Computed values

optB86b-vdW on r2SCAN geometries run on titanium disilicide (Fddd), Sb diffusion via vacancies, on the Si sublattice, in a pair with one Si vacancy, cell setting with a < b < c (remark: the same calculation in r2SCAN missed its lab check) finished: activation energy of diffusion at a fixed vacancy concentration = 0.39 eV
optB86b-vdW on r2SCAN geometries run on TiRu (Pm-3m), Sb diffusion via vacancies, substituting for Ti, as a complex with a vacant Ti site (remark: the same calculation in r2SCAN missed its lab check) finished: activation energy of diffusion at a fixed vacancy concentration = 2.45 eV